Calculated properties

α-cristobalite SiO2(101) with 4.9 single silanols per nm², Sb atom (in C3H9ClSbSeSi; bonded to Cl and Se, and to O of the surface) of the adsorbed product of the step O-SbCl2* + Se(SiMe3)2 → O-SbCl(Se(SiMe3))* + SiMe3Cl (earlier: SbCl3 binds at O-H and loses Cl as HCl), coverage 0.61 per nm² / r2SCAN+rVV10 (remark: the product may have lower forms) / interatomic distance between bonded Sb and Cl atoms 2.42 angstrom / interatomic distance between bonded Sb and Se atoms 2.56 angstrom / r(Sb_ads–O_surf) 1.96 angstrom / Δz above the uppermost heavy atom of the adsorbate-free surface 1.2 angstrom